DFT results

At the r2SCAN meta-GGA level, La$_2$RuPd (Amm2) shows a C$_{44}$ of 22.2 GPa, a C$_{55}$ of 35.7 GPa and a C$_{66}$ of 20.4 GPa.
At the r²SCAN+rVV10 level, LaInSnBi (Pmmm) shows a C$_{11}$ of 86.0 GPa, a C$_{12}$ of 46.2 GPa, a C$_{13}$ of 45.4 GPa, a C$_{22}$ of 82.0 GPa, a C$_{23}$ of 43.8 GPa and a C$_{33}$ of 82.3 GPa.
At the r²SCAN+U level, beta′-lithium nickel phosphate shows a C$_{11}$ of 266 GPa, a C$_{12}$ of 67.5 GPa, a C$_{13}$ of 73.9 GPa, a C$_{22}$ of 253 GPa, a C$_{23}$ of 92.4 GPa and a C$_{33}$ of 219 GPa.
According to r²SCAN+rVV10, C$_{10}$H$_4$I$_2$O$_3$ (P$\bar{1}$) has a C$_{44}$ of 10.9 GPa, a C$_{55}$ of 11.5 GPa, a C$_{66}$ of 5.2 GPa, a C$_{14}$ of 2.2 GPa, a C$_{15}$ of 0.0 GPa and a C$_{16}$ of 0.2 GPa.
At the r2SCAN meta-GGA level, Sr$_2$Pd$_6$Sn (C2/m) shows a C$_{11}$ of 136 GPa, a C$_{12}$ of 65.9 GPa, a C$_{13}$ of 77.7 GPa, a C$_{22}$ of 145 GPa, a C$_{23}$ of 82.9 GPa and a C$_{33}$ of 138 GPa.
At the r2SCAN meta-GGA level, TaFeGe (P-62m) shows a C$_{11}$ of 297 GPa, a C$_{12}$ of 118 GPa, a C$_{13}$ of 157 GPa, a C$_{33}$ of 254 GPa and a C$_{44}$ of 135 GPa.
According to r²SCAN+U+rVV10, CrOBr (Pmmn) has a C$_{44}$ of 12.7 GPa, a C$_{55}$ of 16.1 GPa and a C$_{66}$ of 55.8 GPa.
At the r2SCAN meta-GGA level, Ca$_3$Mn$_2$N$_4$ (C2/m) shows a C$_{46}$ of -9.8 GPa.